Q: What does r²SCAN on HSE06 geometries give for the oxygen–oxygen complex (O_{N}–O_{N}) in wurtzite aluminum nitride in #186 (charge +1, spin 1/2, about Cs symmetry, nucleus: N with 4 Al at 1.88 Å, 3.59 Å from the atom with the most spin) (remark: this charge is never the stable one)?
A: The ¹⁴N nuclear quadrupole coupling constant is 0.17 MHz and the spin-up minus spin-down electron count in the atom's Voronoi cell is 0.077 electrons.

Task: estimate the r²SCAN+rVV10 result for the reaction SiH2(NEt2)2 → SiH2(NEt2)* + NEt2* (dissociative adsorption) on SiO2(0001) (α-quartz, bare, siloxane termination) (A_cell = 1.44 nm²) (remark: the saddle may be that of another motion; so low a frequency is only rough).
Answer: lower bound on the magnitude of the TS imaginary frequency 34 cm⁻¹

Task: estimate the RPBE//r²SCAN+rVV10 result for the reaction Si3H8(g) → Si2H5* + SiH3* (dissociative adsorption) at the two atoms of one dimer (bare Ge and bare Ge) on Ge(001)-(2×1) with all other surface sites capped by Cl (in-plane supercell area 2.56 nm²) (remark: not checked against measurements).
Answer: E_ads before reaction (negative = bound) 0.09 eV

Task: estimate the optB88-vdW//rev-vdW-DF2 result for CH3CH2OH* → CH3CH2O* + H* on Mo(110) precovered with 8.9 Cl/nm² (slab cell with a surface area of 1.12 nm²) (remark: the same calculation in rev-vdW-DF2 missed its lab check on clean surfaces' barriers; it binds differently on the clean surface).
Answer: transition-state destabilisation relative to the clean surface, both energies referenced to the gas (positive = less stable) 1.19 eV

Task: estimate the RPBE//r²SCAN+rVV10 result for the reaction SiH3* → SiH2* + H* (decomposition of an adsorbed fragment; the group's H moves to a surface Si atom that is three or more bonds from its site, and its Si atom bonds to a surface Si atom that is two bonds from its site) at the two atoms of one dimer (Si-SiH3 and Si-H) on otherwise clean Si(001)-2×1 at ε∥ = −3.0% (in-plane supercell area 2.22 nm²) (remark: r2SCAN+rVV10 missed its lab check on barriers; a state with two lone dangling bonds may have a lower, spin-polarized form).
Answer: activation energy for the back reaction 1.37 eV

Q: What does r²SCAN+rVV10 give for the reaction Ga(C2H5)2* → GaC2H5* + H* + C2H4(g) (β-hydride elimination; the group's β H atom goes to a surface Ga atom that is three or more bonds from its site) at two bonded surface atoms (Ga-H and P-Ga(C2H5)2) on otherwise clean GaP(110) (1.25 nm² cell)?
A: The final-state H–Ga bond length (new bond) is 1.99 Å.

Task: estimate the r²SCAN result for cleavage through a sheet of Ni on Cu sites in the (100) plane of copper in #225 (nickel sheet concentration 3.92/nm², equivalent to 1 in every 4 primitive planar cells, neutral supercell, split at an interlayer distance of 1.79 Å) (remark: not checked against measurements).
Answer: change in unrelaxed cleavage energy per Ni atom with respect to the pristine crystal 0.40 eV, peak tensile stress in unrelaxed cleavage 25.4 GPa and relative change in peak traction with respect to the pure crystal 7.9 %

Task: estimate the DD-PBE0 on HSE06 geometries result for Mg on Si's site next to O on C's site in 4H-SiC in P63mc (4H polytype, charge +1, spin 1/2, on the hexagonal site of C and the quasi-cubic site of Si, about C1 symmetry, nucleus: Si with 4 C at 1.86 to 1.90 Å, 1.86 Å from the atom with the most spin) (remark: the isotropic part lacks core polarization).
Answer: isotropic ²⁹Si hyperfine parameter A_iso 23.1 MHz and anisotropic part b of the silicon-29 hyperfine interaction (where A∥ = a + 2b) -0.83 MHz

Task: estimate the PBEsol ΔSCF on r²SCAN geometries result for the chlorine–vacancy complex (Cl_{O}–V_{O}) in monoclinic zirconium dioxide (charge +1, on the O site with 3 Zr at 2.05 to 2.16 Å, atom: Zr with 5 O at 2.06 to 2.24 Å and 1 Cl at 2.53 Å, 2.1 Å from the defect) (remark: such values missed their lab check, which had only other elements).
Answer: Zr 3d core-level shift (CLS) referenced to the ideal bulk crystal -0.51 eV

Task: estimate the RPBE on rescaled r²SCAN geometries result for an additional Cl atom in a-Ir45Ta55 (zero-point energy omitted, average of the model structures) (remark: not checked against measurements; the glass itself settled at a site, which makes this unsure; a most stable site has a host atom moved to another place, and a lower one may have been missed; an unconverged hop may be higher; a site's energy may be too low, if the glass itself settled; for H in metallic glasses such barriers are mostly above the measured ones; a learned potential made the glass).
Answer: Ea,diff 2.50 eV

Q: What does RPBE at r²SCAN's lattice give for Al on Ga's site next to interstitial N in wurtzite GaN in P63mc (charge 0, C1 symmetry, local vibrational mode: the 3rd highest of 6, in a phonon gap) (remark: its lab check passed, but had no case like this)?
A: The ω_harm is 469 cm⁻¹.

Task: estimate the LAK on r²SCAN geometries result for a Zn atom (bonded to 4 O; 3.85 Å from the defect) at an O vacancy (charge 0; the missing O was bonded to 1 In and 3 Zn; nearest metals Zn at 1.6 Å, In at 1.6 Å, Zn at 2.2 Å, Zn at 2.8 Å and In at 3.3 Å) in a-In-Zn-O (cation ratio In:Zn = 1:2) (remark: such values missed their lab check; a learned potential made the glass; it may ionize in a larger cell).
Answer: ⁶⁷Zn C_Q -20.7 MHz

Q: What does DD-PBE0 on HSE06 geometries give for Ta on Hf's site next to interstitial N in monoclinic HfO2 in P21/c (charge +1, spin 1/2, about C1 symmetry, nucleus: Ta with 7 O at 2.00 to 2.27 Å and 1 N at 2.10 Å, part of the defect, 2.1 Å from the atom with the most spin) (remark: this charge is never the stable one)?
A: The spin-up minus spin-down electron count in the atom's Voronoi cell is -0.018 electrons.

Task: estimate the transition-state theory on HSE06-D3(BJ)//r²SCAN+rVV10 with a ωB97M-V cluster correction result for the etch step (*N)2(*NH)HfF + HF(g) + H2O(g) → (*N)2HfF2···*NH2 + H2O(g) (HF adding across the Hf-N back bond (to *NH), with H2O as the proton's relay; Hf in place of the reacting Si atom; the site also has a dative bond to *NH) on β-Si3N4(0001) with 6.0 NH2 and 6.0 NH per nm² (1.50 nm² cell) (remark: r2SCAN+rVV10 missed its lab check on barriers).
Answer: log10 of the rate constant in s⁻¹ for reaction from the adsorbed state at 25 °C 1.2, log10 of the rate constant in s⁻¹ for reaction from the adsorbed state at 250 °C 6.4 and log10 of the rate constant in s⁻¹ for reaction from the adsorbed state at 600 °C 9.1

Task: estimate the harmonic transition-state theory on RPBE//rev-vdW-DF2 result for the reaction Rh(EtCp)(chd)* + O* → Rh(chd)* + cyclo[C(CH2CH3)(O)CHCHCHCH]* on Rh(111) precovered with 7.6 O per nm² (1.57 nm² cell, chd: 1,3-cyclohexadiene) (remark: the layer rearranges into a lower form than its reference; includes a transfer of charge that depends on the cell, and is probably overstated; the layer has a lower arrangement that the search missed; the layer rearranges into a higher form than its reference, and a lower one may exist; the search may have missed a lower arrangement of the layer; the path may rise further; only an estimate, as no saddle converged; may be too fast, as any rise to the separated fragments isn't counted).
Answer: log10 of the forward rate coefficient in s⁻¹ per surface site at 200 °C, for unit coverages of the reactants -23.5, log10 of the forward rate coefficient in s⁻¹ per surface site at 300 °C, for unit coverages of the reactants -17.3 and log10 of the forward rate coefficient in s⁻¹ per surface site at 400 °C, for unit coverages of the reactants -12.9

Task: estimate the PBEsol on HSE06 geometries result for the fluorine–magnesium complex (F_{O}–Mg_{Ga}) in beta-gallium(III) oxide (charge +1, spin 1/2, on the O site with 3 Ga at a mean 1.91 Å and the Ga site with 6 O at a mean 2.00 Å, about C1 symmetry, nucleus: Mg with 5 O at 1.96 to 2.13 Å and 1 F at 2.11 Å, part of the defect, 2.13 Å from the atom with the most spin) (remark: the isotropic part lacks core polarization).
Answer: isotropic hyperfine constant a(²⁵Mg) 1.93 MHz and axial component b of the ²⁵Mg hyperfine tensor (A∥ = A_iso + 2b) -0.15 MHz

Q: What does HSE give for manganese at an interstitial site (Mn_{i}) in zinc-blende Si0.5Ge0.5 in #216 (an ordered alloy, charge 0, spin 3/2, about C3v symmetry, nucleus: Mn with 4 Si at 2.43 to 2.53 Å and 6 Ge at 2.77 to 2.86 Å, part of the defect and with the most spin) (remark: transition-metal guests' couplings missed their lab check; the ground state is unsure; the orbital term is left out, and may be large)?
A: The A_iso(⁵⁵Mn) is -145 MHz and the ⁵⁵Mn anisotropic hyperfine coupling b (A∥ = a + 2b) is 9.63 MHz.

Task: estimate the HSE06 at r²SCAN's lattice result for the oxygen–hydrogen complex (O_{P}–H_{i}) in zinc-blende indium(III) phosphide in #216 (defect charge +2, Cs point symmetry) (remark: the structure may be metastable in r2SCAN).
Answer: length of the O–H bond at the defect center in a supercell of 64 lattice sites with single-k-point sampling 0.968 Å

Q: What does LAK on r²SCAN geometries give for an O atom (bonded to 2 In and 2 Zn; 2.97 Å from the defect) at an O vacancy holding one H (charge -1; as H on metal; the missing O was bonded to 3 In; nearest metals In at 1.7 Å, In at 2.0 Å, In at 2.3 Å, In at 2.9 Å and Zn at 3.4 Å) in a-In-Zn-O (cation ratio In:Zn = 5:1) (remark: such values missed their lab check; a learned potential made the glass; the structure isn't a minimum in HSE06; it may ionize in a larger cell; metals trap two of the electrons, and in HSE06 such forms are almost never as stable as charge +1)?
A: The ¹⁷O quadrupolar coupling constant C_Q is 2.18 MHz.

Task: estimate the HSE06 + transition-state theory with r²SCAN prefactors result for the F dopant at the O site of amorphous In-Zn-O with cation ratio In:Zn = 1:3 (site-averaged) (remark: a learned potential made the glass; not checked against measurements; a lower hop is often missed; one hop doesn't show how mobile it is).
Answer: lg of the lowest-barrier F migration-hop rate in s⁻¹, charge +1, at 100 °C -9.1, lg of the lowest-barrier F migration-hop rate in s⁻¹, charge +1, at 250 °C -2.8 and lg of the lowest-barrier F migration-hop rate in s⁻¹, charge +1, at 400 °C 0.7

Q: What does rev-vdW-DF2 give for the splitting of the adsorbed amidinate complex Al(N(CH3)2)(Me-amd) into Al(Me-amd) and N(CH3)2 adsorbates on RuAl(110) terminated by aluminum and ruthenium (Me-amd: N,N'-dimethylacetamidinate)?
A: The transition-state Al–N bond length for the bond being broken is 2.40 Å, the absolute value of the transition-state imaginary frequency, frozen slab is 96 cm⁻¹, the q_ads(TS), net Bader charge is 0.41 e and the ZPE(TS) − ZPE(reactant state) is -0.04 eV.

Q: What does LAK on r²SCAN geometries give for a Ga atom (bonded to 5 O; to 4 O without the defect; 3.93 Å from the defect) at an O vacancy holding one H (charge +1; as H on metal; the missing O was bonded to 2 Ga and 2 Zn; nearest metals Ga at 2.2 Å, Zn at 2.4 Å, Ga at 2.4 Å, Zn at 2.6 Å and Ga at 3.5 Å) in a-Ga-Zn-O (cation ratio Ga:Zn = 2:1) (remark: such values missed their lab check; a learned potential made the glass; the sign means little, as η is near 1)?
A: The ⁷¹Ga quadrupolar coupling constant C_Q is 14.6 MHz.

Q: What does r²SCAN give for heavily selenium-doped SiGe (F-43m, 1.5×10²¹ dopant atoms/cm³ on 6.25% of the germanium sites) (long-range-ordered alloy, regularly spaced neutral dopants, constrained to the pristine r2SCAN cell) (remark: not checked against measurements)?
A: The ⟨Δa/a⟩ expected on full cell relaxation is 0.237 %, the dopant lattice expansion coefficient β = (Δa/a)/N is 1.62 Å^3 and the calculated shift in band-gap energy when only the dopants' lattice strain is included is 0.011 eV.

Task: estimate the r²SCAN result for a Zn atom (bonded to 3 O; 3.83 Å from the defect) at an O vacancy (charge +2; the missing O was bonded to 1 In and 2 Zn; nearest metals Zn at 2.0 Å, Zn at 2.1 Å, In at 2.2 Å, Zn at 3.4 Å and Zn at 3.6 Å) in a-In-Zn-O (cation ratio In:Zn = 1:1) (remark: not checked against measurements; a learned potential made the glass; without the cell's charged background, about 0.2 eV higher per unit of positive charge; with the core hole its sign may differ).
Answer: initial-state ΔBE(Zn 1s) vs. the Zn mean in the defect-free film 0.78 eV and initial-state Zn 1s core-level binding energy shift relative to the same atom in the defect-free structure 0.18 eV

Task: estimate the HSE06-D3(BJ)//r²SCAN+rVV10 result for the ligand transfer F* + Al(C2H5)3 → C2H5* + AlF(C2H5)2, which hands C2H5 to a top Al atom (originally bonded to 2 O and 2 F) on non-crystalline Al2O3 with 7.2 F atoms per square nanometre (1.11 nm² slab cell) (remark: r2SCAN+rVV10 missed its lab check on barriers; a higher saddle may lie on the way; one patch of a glass that a learned potential made; the surface is metastable, as it has a lower form).
Answer: activation energy from the adsorbed state 0.65 eV, ETS − E_separated reactants -1.23 eV and barrier for the reverse step, starting from the adsorbed products 0.17 eV

Q: What does r²SCAN give for cubic BN (F-43m) with a 1.56% Zn fraction on the B sublattice (1.3×10²¹ cm⁻³) (without spin-orbit coupling, periodic arrangement of neutral dopant atoms, undoped bulk r2SCAN cell dimensions) (remark: not checked against measurements; its carriers are neither clearly free nor bound)?
A: The host-core-aligned shift of the conduction band minimum (CBM) with doping is 0.057 eV, the remaining spectral weight at the bottom of the conduction band is 98 %, the zinc character of the conduction band edge is 2.2 % and the minority-spin CBM minus majority-spin CBM is 0.006 eV.

Task: estimate the HISS result for interstitial O in the HfO2/Si(001) interface region (HfO2 on the lower Si(001) face, interface 2, 0.9 Å into the Si, bonded to 2 Si for q = 0, to 2 Si for q = -2) (remark: one site in one model; one charge is only metastable; its rebonding leaves an atom further out short of a bond; the same calculation in HSE06 missed its lab check).
Answer: (0/-1) charge transition level above the Si VBM 4.10 eV

Q: What does rev-vdW-DF2 give for Zn(C2H5)2 on Ir(111) + 2.5 Me-amd/nm² precoverage (1.61 nm² cell, Me-amd: N,N'-dimethylacetamidinate) (remark: an adsorbed state may be short-lived)?
A: The sum of net atomic Bader charges over the adsorbate is 0.03 e, the Δφ on adsorption is 0.22 eV and the harmonic ν_max of the adsorbate is 3049 cm⁻¹.

Q: What does r²SCAN ΔSCF on r²SCAN+rVV10 geometries give for a C atom (bonded to 2 H, C and S) of intact adsorbed EtSH on chlorinated rutile TiO2(110), with 2.6 terminal Cl and 2.6 bridging Cl per nm² (coverage 0.87 per nm²) (remark: not checked against measurements)?
A: The C 1s BE shift from C bonded to 2 H, C and S in gaseous EtSH is -0.32 eV, the initial-state part of the C 1s shift (relative to C bonded to 2 H, C and S in gaseous EtSH) is 1.42 eV and the final-state (screening) part of the C 1s shift (relative to C bonded to 2 H, C and S in gaseous EtSH) is -1.74 eV.

Task: estimate the ωB97M-V/SMD//B3LYP-D4 result for the breaking of the Y-O bond in a cluster model of Y2O3, Y(OH)F(H2O)-OY(OH)2(H2O), on reaction with H3PO4 in the aqueous phase (3 added explicit waters, c(etchant) = 1 mol/L, via initial addition of the new group to the metal) (remark: this method missed its lab check; includes the metal's uptake of water; the metal may hold too few waters; forms with a further bridge, which can be much lower, were left out).
Answer: complexation free energy at 25 °C (reactant complex minus separated reactants) -142.2 kJ/mol, first transition-state free energy referenced to the reactants at infinite separation (yttrium–oxygen bond formation, 25 °C) -136.4 kJ/mol, ΔG of the first intermediate (bond unbroken, new non-aqua ligand on the metal) vs. separated reactants at 25 °C -179.3 kJ/mol and ΔG(separated reactants → transition state 2) for forming the Y–O bond at 25 °C -170.7 kJ/mol

Task: estimate the GGA-PBEsol result for randomly placed B atoms on Si sites in cobalt monosilicide in #198 (24% of Si sites or 12.0 defects per 100 total sites, initial magnetic moments parallel).
Answer: typical dNN(B–B) 2.66 Å, typical separation of B from its nearest Si neighbour 2.57 Å, typical separation of B from its nearest Co neighbour 2.11 Å, typical dNN(Si–Si) 2.63 Å, typical separation of Si from its nearest Co neighbour 2.24 Å and typical dNN(Co–Co) 2.56 Å

Q: What does rev-vdW-DF2 on r²SCAN+rVV10 geometries give for the reaction Si-O + H2S → Si-SH + H-O of one molecule with one Si-O bond in vitreous Si2N2O (scissile bond of 1.63 Å chosen to give a low-energy transition structure, attacked Si center bearing 3 O and 1 N, departing O 2-fold coordinated by Si with a bond angle of 122°) (remark: the same calculation in r2SCAN+rVV10 missed its lab check on reaction energies; a learned potential made the glass; the attacked bond doesn't fully break)?
A: The reaction energy relative to the gas-phase molecule and the pristine glass (negative = exothermic) is 0.29 eV.